{"compound": "Rb2GeSe3", "space_group": "C2/m, No. 12", "system": "(001) plane strained biaxially by -1.5%", "method": "DFT (PBEsol)", "hole mass (harmonic mean over directions) [m_e]": 1.494, "energy relative to the unstrained cell [meV/atom]": 1.447, "mean in-plane stress, positive in tension [GPa]": -0.442}
{"compound": "MgCd3Zn2O6", "space_group": "Cm", "system": "+1.6% biaxial strain in the (001) plane", "method": "DFT (PBE)", "lattice constant a [Å]": 18.67, "lattice constant b [Å]": 3.497, "lattice constant c [Å]": 5.322, "density [g/cm³]": 5.624, "mean distance to the nearest neighbour [Å]": 2.073, "shortest distance from Zn to its first shell of neighbours [Å]": 1.977}
{"compound": "ordered CdTe0.5Se0.5", "space_group": "Cm, No. 8", "system": "uniaxially strained by -1.5% along [010]", "method": "r2SCAN meta-GGA", "lattice constant a [Å]": 16.66, "lattice constant b [Å]": 4.433, "lattice constant c [Å]": 7.805, "density [g/cm³]": 5.622, "mean distance to the nearest neighbour [Å]": 2.708, "shortest distance from Cd to its first shell of neighbours [Å]": 2.662}
{"compound": "CuPt-ordered In0.5Ga0.5P", "system": "biaxially strained by +1.5% in the (0001) plane, cell otherwise fixed", "measured": "unstrained In0.5Ga0.5P (CuPt-ordered, R3m): band gap 1.85 eV (298 K, ordered alloy, smallest gap observed)", "method": "HSE06@PBE", "computed smallest direct gap [eV]": 1.052}
{"compound": "CoAl7", "space_group": "Pmmm, No. 47", "method": "DFT (PBE)", "density of states within about 0.2 eV of the Fermi level [states/eV per atom]": 0.369}
{"compound": "GaAlP2", "space_group": "P-4m2", "system": "-0.8% uniaxial strain along [100]", "method": "GFN1-xTB (tight binding)", "energy relative to the unstrained cell [meV/atom]": 0.425, "uniaxial stress, positive in tension [GPa]": -0.808}
{"compound": "Ge2SbGaTe5", "space_group": "P3m1", "system": "+2% biaxial strain in the (0001) plane", "method": "vdW-DF-C09", "energy relative to the unstrained cell [meV/atom]": 4.971, "mean in-plane stress, positive in tension [GPa]": 1.419}
{"compound": "Li16Ta2N8O", "space_group": "R-3", "system": "+1.5% biaxial strain in the (0001) plane, other dimensions held", "method": "DFT (PBE)", "computed smallest direct gap [eV]": 3.456}